Calculated properties

## LaZnIn (space group C2/m, no. 12)
BEEF-vdW results
density of states N(E) averaged over approximately E<sub>F</sub> ± 0.4 eV: 0.731 states/eV per atom

## ZrNbW4 (space group F-43m), Sc substituting for Zr, 1 in 4
r²SCAN results
ΔE<sub>sub</sub>: 0.17 eV

## MgTl2SnTe4 (space group I-42m), Ga substituting for Sn, 1 in 4
LDA results
remark: doubtful: it includes the strain energy of another functional's geometry
ΔE<sub>sub</sub>: -0.10 eV

## La<sub>2</sub>ZnVO<sub>6</sub> (space group R-3, no. 148), neutral vanadium-on-La antisite defect, calculated in a cell of 30 atoms
N12 results
total spin magnetic moment of the cell: 5.003 μ_B
largest local magnetic moment (spin contribution): 1.844 μ_B

## ScIrGa<sub>2</sub> (space group P2<sub>1</sub>/m, no. 11)
HSE06 results
remark: doubtful: it includes the strain energy of another functional's geometry
enthalpy of formation: -0.85 eV atom⁻¹

## SrRuPF (space group P4/nmm), (100) surface, 8.0 Å film
r2SCAN+SOC results
density of states N(E) averaged over approximately E<sub>F</sub> ± 0.2 eV: 0.306 states/eV per atom

## ScTeI (space group Pmmn), sheet, 2 layers
LDA results
ionization potential: 5.35 eV

## YZr<sub>5</sub>Zn<sub>6</sub> (space group Immm, no. 71), (001) surface, d<sub>slab</sub> = 21.2 Å
HSE06 results
remark: doubtful: it includes the strain energy of another functional's geometry
γ<sub>surf</sub>: 1.83 J m⁻²

## Ag<sub>2</sub>HgGeS<sub>2</sub>Te<sub>2</sub> (space group Fmm2, no. 42), (110) surface, d<sub>slab</sub> = 9.0 Å
LDA results
remark: doubtful: the cells may differ in a second way, such as a distortion that only some of them made, so their differences needn't come from the stated change
ionization potential: 5.36 eV

## Rb<sub>4</sub>CuSi<sub>2</sub>O<sub>7</sub> (space group P-1, no. 2)
PBEsol+SOC results
largest local magnetic moment (spin contribution): 0.522 μ_B
maximum absolute m<sub>orb</sub> over all atomic sites: 0.041 μ_B

## Sr4AuN2I (space group R-3m, No. 166), neutral Au-site vacancy, 32-atom cell
HISS results
calculated widest gap in the density of states around E<sub>F</sub>: 1.190 eV
total spin magnetic moment of the cell: 1 μ_B
largest local magnetic moment (spin contribution): 0.046 μ_B

## InAl<sub>5</sub>As<sub>6</sub> (space group C2, no. 5), Ga atom occupying an In lattice site, on 1 of 4 sublattice sites
r²SCAN results
ΔE<sub>sub</sub>: -0.14 eV